Calculations on Me2S2 adsorbed on α-cristobalite SiO2(101) with 4.9 single silanols per nm² (coverage 0.61 per nm², intact) with RPBE-D3//r2SCAN+rVV10 (remark: the same calculation in r2SCAN+rVV10 missed its lab check) yield an adsorption energy (negative if bound) of -0.52 eV.